DFT results

## Cu2KSe2 (space group I4/mmm, #139), r2SCAN structure
r2SCAN + SOC + Boltzmann transport with a constant mean free path results
remark: the same calculation in r2SCAN missed its lab check; so anisotropic that a polycrystal's value can lie far from the mean
apparent carrier density from the size of the mean Hall coefficient at 295 K: 1.29 ×10²² cm⁻³
Hall mobility at 295 K per nm of mean free path: 1.95 cm²/(V s)